1. β-Si3N4 [P63/m], interstitial B: HSE06 (remark: the guest may have taken a host atom's site) shortest B–N separation, defect charge -3 1.70 Å